DFT results

Within DFT-r2SCAN, PtAuAg2 (R-3m) ((2,2) superlattice) is found to have a density of 15.11 g/cm³, a mean distance to the nearest neighbour of 2.850 Å, a lattice constant a of 2.850 Å, a lattice constant c of 56.96 Å, a mean distance from Au to its 12 nearest neighbours of 2.886 Å and a mean distance from Pt to its 12 nearest neighbours of 2.851 Å.